r2SCAN shifted to the HSE06 gap run on Ra3As2O8 [R-3m] finished: ordinary index n_o at 589 nm (E ⊥ c) = 1.82, n (E ∥ c, λ = 589 nm) = 1.83
r2SCAN shifted to the HSE06 gap run on Cu3In2(PO4)4 [P21/c] finished: n(589 nm) at 47° from c = 1.70, refractive index along the b axis at 589 nm = 1.77, principal refractive index at 589 nm (30° from a) = 1.77
r2SCAN shifted to the HSE06 gap run on Ca3GeN3 [R-3] finished: ordinary index n_o at 589 nm (E ⊥ c) = 2.48, n (E ∥ c, λ = 589 nm) = 2.93
r2SCAN shifted to the HSE06 gap run on Mn2Sr2O4Te [Pnma] finished: refractive index for 589 nm light polarised parallel to the a-axis = 2.33, refractive index along the b axis at 589 nm = 2.15, n (E ∥ c, λ = 589 nm) = 2.41
r2SCAN shifted to the HSE06 gap run on Ga2CaGeO6 [C2/c] finished: principal refractive index at 589 nm (6° from a) = 1.75, refractive index along the b axis at 589 nm = 1.76, index of refraction at 589 nm almost perpendicular to the ab-plane = 1.80
r2SCAN+rVV10 shifted to the HSE06 gap run on AgRb3Cs2Cl6 [C2/m] finished: refractive index along the b axis at 589 nm = 1.61, principal refractive index at 589 nm (54° from a) = 1.61, n(589 nm) at 35° from c = 1.64
r2SCAN shifted to the HSE06 gap run on PdCu2LiCl6 [P1] finished: n(589 nm) at 44° from c = 1.53, refractive index at 589 nm for light polarized at 30° to b = 2.60, principal refractive index at 589 nm (19° from a) = 2.84
r2SCAN+rVV10 shifted to the HSE06 gap run on TcAg2Br6 [R-3] finished: ordinary index n_o at 589 nm (E ⊥ c) = 3.10, n (E ∥ c, λ = 589 nm) = 2.72
r2SCAN+rVV10 shifted to the HSE06 gap run on C15H18O3S2 [Cc] finished: refractive index along the b axis at 589 nm = 1.70, RI (589 nm, ⊥ bc plane) = 1.74, n (E ∥ c, λ = 589 nm) = 1.90
r2SCAN+rVV10 shifted to the HSE06 gap run on C22H24N4O8 [P-1] finished: n(589 nm) at 45° from c = 1.56, refractive index at 589 nm for light polarized at 36° to b = 1.97, principal refractive index at 589 nm (50° from a) = 2.07
r2SCAN+U shifted to the HSE06 gap run on Ni2Fe3NbP6O24 [R3] finished: ordinary index n_o at 589 nm (E ⊥ c) = 1.85, n (E ∥ c, λ = 589 nm) = 1.86
r2SCAN+rVV10 shifted to the HSE06 gap run on CsTlAg2Cl4 [I222] finished: refractive index for 589 nm light polarised parallel to the a-axis = 1.98, refractive index along the b axis at 589 nm = 1.96, n (E ∥ c, λ = 589 nm) = 1.92
r2SCAN+rVV10 shifted to the HSE06 gap run on C10H14N2NiO6 [P21] finished: refractive index along the b axis at 589 nm = 1.59, principal refractive index at 589 nm (12° from a) = 1.62, n(589 nm) at 19° from c = 1.71
r2SCAN+U shifted to the HSE06 gap run on FeTlF3 [Cmmm] finished: refractive index for 589 nm light polarised parallel to the a-axis = 1.87, refractive index along the b axis at 589 nm = 1.86, n (E ∥ c, λ = 589 nm) = 1.85
r2SCAN+U+rVV10 shifted to the HSE06 gap run on Cs2MoCl4F2 [C2/m] finished: principal refractive index at 589 nm (9° from a) = 1.71, refractive index along the b axis at 589 nm = 1.80, index of refraction at 589 nm almost perpendicular to the ab-plane = 1.88
r2SCAN+U+rVV10 shifted to the HSE06 gap run on C12H18Dy2N2NiO20 [P-1] finished: refractive index at 589 nm for light polarized at 15° to b = 1.51, principal refractive index at 589 nm (39° from a) = 1.59, n(589 nm) at 37° from c = 1.68
r2SCAN+rVV10 shifted to the HSE06 gap run on C6H6BClO2 [P2_1/c] finished: n(589 nm) at 31° from c = 1.56, refractive index along the b axis at 589 nm = 1.82, principal refractive index at 589 nm (40° from a) = 1.92
r2SCAN+rVV10 shifted to the HSE06 gap run on C14H28Co3N6O20P4 [P-1] finished: n(589 nm) at 40° from c = 1.58, refractive index at 589 nm for light polarized at 24° to b = 1.63, principal refractive index at 589 nm (29° from a) = 1.64
r2SCAN shifted to the HSE06 gap run on NaBaCuO2 [P2/c] finished: refractive index along the b axis at 589 nm = 1.99, principal refractive index at 589 nm (27° from a) = 2.01, n(589 nm) at 40° from c = 2.05
r2SCAN shifted to the HSE06 gap run on Bi6Ca4O13 [Amm2] finished: refractive index for 589 nm light polarised parallel to the a-axis = 2.43, refractive index along the b axis at 589 nm = 2.28, n (E ∥ c, λ = 589 nm) = 2.26
r2SCAN+rVV10 shifted to the HSE06 gap run on BaS3 [P2_12_12] finished: refractive index for 589 nm light polarised parallel to the a-axis = 2.17, refractive index along the b axis at 589 nm = 2.85, n (E ∥ c, λ = 589 nm) = 2.75
r2SCAN shifted to the HSE06 gap run on TcFr4O5 [I4] finished: ordinary index n_o at 589 nm (E ⊥ c) = 2.39, n (E ∥ c, λ = 589 nm) = 1.95
r2SCAN shifted to the HSE06 gap run on Rb3PmB2O6 [P-3m1] finished: ordinary index n_o at 589 nm (E ⊥ c) = 1.68, n (E ∥ c, λ = 589 nm) = 1.64
r2SCAN+U shifted to the HSE06 gap run on MoP2O7 [P21/c] finished: principal refractive index at 589 nm (24° from a) = 1.84, refractive index along the b axis at 589 nm = 2.02, n(589 nm) at 44° from c = 2.15